{"formula": "monoclinic copper monoxide", "case": "temperature: 300", "xc": "r²SCAN+U", "remark": "without scattering by spins", "lattice thermal conductivity in its best direction at 300 K by the Boltzmann equation in r2SCAN+U [W/(m K)]": 68.79, "mean lattice thermal conductivity with one isotope of each element at 300 K by the Boltzmann equation in r2SCAN+U [W/(m K)]": 49.74, "lattice thermal conductivity along a at 300 K by the Boltzmann equation in r2SCAN+U [W/(m K)]": 68.06, "lattice thermal conductivity along b at 300 K by the Boltzmann equation in r2SCAN+U [W/(m K)]": 45.70, "lattice thermal conductivity along c at 300 K by the Boltzmann equation in r2SCAN+U [W/(m K)]": 32.23, "measured": "thermal conductivity 17.7 W/(m K) (ceramic, 310.9 K), thermal conductivity 13.5 W/(m K) (298 K)"}
{"formula": "vanadium difluoride", "sg": "Pnma", "case": "temperature: 300", "xc": "r²SCAN+U", "remark": "without scattering by spins", "lattice thermal conductivity in its best direction at 300 K by the Boltzmann equation in r2SCAN+U [W/(m K)]": 25.85, "mean lattice thermal conductivity with one isotope of each element at 300 K by the Boltzmann equation in r2SCAN+U [W/(m K)]": 13.50, "lattice thermal conductivity along a at 300 K by the Boltzmann equation in r2SCAN+U [W/(m K)]": 6.97, "lattice thermal conductivity along b at 300 K by the Boltzmann equation in r2SCAN+U [W/(m K)]": 7.69, "lattice thermal conductivity along c at 300 K by the Boltzmann equation in r2SCAN+U [W/(m K)]": 25.85}
{"formula": "MoO2F", "sg": "I4/m", "case": "temperature: 300", "xc": "r²SCAN+U", "remark": "without scattering by spins", "lattice thermal conductivity in its best direction at 300 K by the Boltzmann equation in r2SCAN+U [W/(m K)]": 5.86, "mean lattice thermal conductivity with one isotope of each element at 300 K by the Boltzmann equation in r2SCAN+U [W/(m K)]": 3.73, "lattice thermal conductivity along a at 300 K by the Boltzmann equation in r2SCAN+U [W/(m K)]": 2.62, "lattice thermal conductivity along b at 300 K by the Boltzmann equation in r2SCAN+U [W/(m K)]": 2.62, "lattice thermal conductivity along c at 300 K by the Boltzmann equation in r2SCAN+U [W/(m K)]": 5.86}
{"formula": "TiNb3O6", "sg": "R-3", "case": "temperature: 300, grain: 50", "xc": "r²SCAN+U", "lattice thermal conductivity in its best direction at 300 K by the Boltzmann equation in r2SCAN+U [W/(m K)]": 14.17, "mean lattice thermal conductivity with one isotope of each element at 300 K by the Boltzmann equation in r2SCAN+U [W/(m K)]": 12.79, "share of the heat-carrying phonons' scattering that is by four-phonon collisions at 300 K by the Boltzmann equation in r2SCAN+U [%]": 2.6, "free path beyond which half of the heat is carried at 300 K by the Boltzmann equation in r2SCAN+U [nm]": 111.1, "lattice thermal conductivity along a at 300 K by the Boltzmann equation in r2SCAN+U [W/(m K)]": 12.07, "lattice thermal conductivity along b at 300 K by the Boltzmann equation in r2SCAN+U [W/(m K)]": 12.07}
{"formula": "Ni6PtO8", "sg": "Fm-3m", "case": "temperature: 300", "xc": "r²SCAN+U", "remark": "without scattering by spins", "lattice thermal conductivity in its best direction at 300 K by the Boltzmann equation in r2SCAN+U [W/(m K)]": 17.28, "mean lattice thermal conductivity with one isotope of each element at 300 K by the Boltzmann equation in r2SCAN+U [W/(m K)]": 17.51, "lattice thermal conductivity along a at 300 K by the Boltzmann equation in r2SCAN+U [W/(m K)]": 17.28, "lattice thermal conductivity along b at 300 K by the Boltzmann equation in r2SCAN+U [W/(m K)]": 17.28, "lattice thermal conductivity along c at 300 K by the Boltzmann equation in r2SCAN+U [W/(m K)]": 17.28}
{"formula": "Mg4NiO5", "sg": "R-3m", "case": "temperature: 300", "xc": "r²SCAN+U", "remark": "without scattering by spins", "lattice thermal conductivity in its best direction at 300 K by the Boltzmann equation in r2SCAN+U [W/(m K)]": 28.13, "mean lattice thermal conductivity with one isotope of each element at 300 K by the Boltzmann equation in r2SCAN+U [W/(m K)]": 25.92, "lattice thermal conductivity along a at 300 K by the Boltzmann equation in r2SCAN+U [W/(m K)]": 28.13, "lattice thermal conductivity along b at 300 K by the Boltzmann equation in r2SCAN+U [W/(m K)]": 28.13, "lattice thermal conductivity along c at 300 K by the Boltzmann equation in r2SCAN+U [W/(m K)]": 15.60}
{"formula": "MgNiO2", "sg": "R-3m", "case": "temperature: 300", "xc": "r²SCAN+U", "remark": "without scattering by spins", "lattice thermal conductivity in its best direction at 300 K by the Boltzmann equation in r2SCAN+U [W/(m K)]": 26.80, "mean lattice thermal conductivity with one isotope of each element at 300 K by the Boltzmann equation in r2SCAN+U [W/(m K)]": 26.66, "lattice thermal conductivity along a at 300 K by the Boltzmann equation in r2SCAN+U [W/(m K)]": 26.80, "lattice thermal conductivity along b at 300 K by the Boltzmann equation in r2SCAN+U [W/(m K)]": 26.80, "lattice thermal conductivity along c at 300 K by the Boltzmann equation in r2SCAN+U [W/(m K)]": 21.80}
{"formula": "Co3Mn5O9", "sg": "P21", "case": "temperature: 300", "xc": "r²SCAN+U", "remark": "without scattering by spins", "lattice thermal conductivity in its best direction at 300 K by the Boltzmann equation in r2SCAN+U [W/(m K)]": 3.24, "mean lattice thermal conductivity with one isotope of each element at 300 K by the Boltzmann equation in r2SCAN+U [W/(m K)]": 2.59, "lattice thermal conductivity along a at 300 K by the Boltzmann equation in r2SCAN+U [W/(m K)]": 2.37, "lattice thermal conductivity along b at 300 K by the Boltzmann equation in r2SCAN+U [W/(m K)]": 3.24, "lattice thermal conductivity along c at 300 K by the Boltzmann equation in r2SCAN+U [W/(m K)]": 2.17}
{"formula": "Fe5F18", "sg": "P-31m", "case": "temperature: 300", "xc": "r²SCAN+U", "remark": "without scattering by spins", "lattice thermal conductivity in its best direction at 300 K by the Boltzmann equation in r2SCAN+U [W/(m K)]": 3.81, "mean lattice thermal conductivity with one isotope of each element at 300 K by the Boltzmann equation in r2SCAN+U [W/(m K)]": 2.63, "lattice thermal conductivity along a at 300 K by the Boltzmann equation in r2SCAN+U [W/(m K)]": 2.04, "lattice thermal conductivity along b at 300 K by the Boltzmann equation in r2SCAN+U [W/(m K)]": 2.04, "lattice thermal conductivity along c at 300 K by the Boltzmann equation in r2SCAN+U [W/(m K)]": 3.81}
{"formula": "NiAlBO4", "sg": "Pnma", "case": "temperature: 300", "xc": "r²SCAN+U", "remark": "without scattering by spins", "lattice thermal conductivity in its best direction at 300 K by the Boltzmann equation in r2SCAN+U [W/(m K)]": 20.36, "mean lattice thermal conductivity with one isotope of each element at 300 K by the Boltzmann equation in r2SCAN+U [W/(m K)]": 17.64, "lattice thermal conductivity along a at 300 K by the Boltzmann equation in r2SCAN+U [W/(m K)]": 20.36, "lattice thermal conductivity along b at 300 K by the Boltzmann equation in r2SCAN+U [W/(m K)]": 11.39, "lattice thermal conductivity along c at 300 K by the Boltzmann equation in r2SCAN+U [W/(m K)]": 19.93}
{"formula": "Sr4HgMn2O9", "sg": "P321", "case": "temperature: 300", "xc": "r²SCAN+U", "remark": "without scattering by spins", "lattice thermal conductivity in its best direction at 300 K by the Boltzmann equation in r2SCAN+U [W/(m K)]": 3.07, "mean lattice thermal conductivity with one isotope of each element at 300 K by the Boltzmann equation in r2SCAN+U [W/(m K)]": 2.11, "lattice thermal conductivity along a at 300 K by the Boltzmann equation in r2SCAN+U [W/(m K)]": 1.60, "lattice thermal conductivity along b at 300 K by the Boltzmann equation in r2SCAN+U [W/(m K)]": 1.60, "lattice thermal conductivity along c at 300 K by the Boltzmann equation in r2SCAN+U [W/(m K)]": 3.07}
{"formula": "CaTiCl6", "sg": "R-3", "case": "temperature: 300, grain: 20", "xc": "r²SCAN+U+rVV10", "lattice thermal conductivity in its best direction at 300 K by the Boltzmann equation in r2SCAN+U [W/(m K)]": 1.82, "mean lattice thermal conductivity with one isotope of each element at 300 K by the Boltzmann equation in r2SCAN+U [W/(m K)]": 1.73, "share of the heat-carrying phonons' scattering that is by four-phonon collisions at 300 K by the Boltzmann equation in r2SCAN+U [%]": 14.7, "free path beyond which half of the heat is carried at 300 K by the Boltzmann equation in r2SCAN+U [nm]": 12.9, "lattice thermal conductivity along a at 300 K by the Boltzmann equation in r2SCAN+U [W/(m K)]": 1.67, "lattice thermal conductivity along b at 300 K by the Boltzmann equation in r2SCAN+U [W/(m K)]": 1.67}
{"formula": "HgNiO2", "sg": "R-3m", "case": "temperature: 300", "xc": "r²SCAN+U", "remark": "without scattering by spins", "lattice thermal conductivity in its best direction at 300 K by the Boltzmann equation in r2SCAN+U [W/(m K)]": 29.74, "mean lattice thermal conductivity with one isotope of each element at 300 K by the Boltzmann equation in r2SCAN+U [W/(m K)]": 21.93, "lattice thermal conductivity along a at 300 K by the Boltzmann equation in r2SCAN+U [W/(m K)]": 17.25, "lattice thermal conductivity along b at 300 K by the Boltzmann equation in r2SCAN+U [W/(m K)]": 17.25, "lattice thermal conductivity along c at 300 K by the Boltzmann equation in r2SCAN+U [W/(m K)]": 29.74}